DFT results

ωB97M-V//ωB97X-D3(BJ) predicts that the gas-phase dissociation Mo(CO)4(PF3)⁺ → Mo(CO)3(PF3) + CO⁺ (remark: not checked against measurements; far from the other functionals) has an energy change on dissociation at 0 K of 7.81 eV.
ωB97M-V//ωB97X-D3(BJ) gives the gas-phase dissociation BMe2(NH2)⁺ → BMe(NH2)⁺ + CH3 (remark: not checked against measurements) an energy change on dissociation at 0 K of 0.78 eV.
ωB97M-V//ωB97X-D3(BJ) predicts that the gas-phase dissociation GeBr2I⁻ → GeBr2 + I⁻ (remark: not checked against measurements) has an energy change on dissociation at 0 K of 1.68 eV.
ωB97M-V//ωB97X-D3(BJ) predicts that the gas-phase dissociation GeCl3I⁺ → GeCl3 + I⁺ (remark: not checked against measurements) has an energy change on dissociation at 0 K of 2.92 eV.
ωB97M-V//ωB97X-D3(BJ) predicts that gas-phase bond cleavage in MoCl2Br2⁻ yielding MoClBr2 + Cl⁻ (remark: not checked against measurements) has an energy change on dissociation at 0 K of 2.76 eV.
ωB97M-V//ωB97X-D3(BJ) predicts that Br atom loss from gas-phase ReBr2⁻ to give ReBr⁻ (remark: not checked against measurements) has an energy change on dissociation at 0 K of 4.46 eV.
ωB97M-V//ωB97X-D3(BJ) predicts that the gas-phase dissociation Si(OH)(OtBu)⁺ → Si(OH)⁺ + OtBu (remark: not checked against measurements) has an energy change on dissociation at 0 K of 2.87 eV.
ωB97M-V//ωB97X-D3(BJ) predicts that the gas-phase dissociation WClBr2⁺ → WBr2⁺ + Cl (remark: not checked against measurements; a ground state's spin is unsure) has an energy change on dissociation at 0 K of 4.22 eV.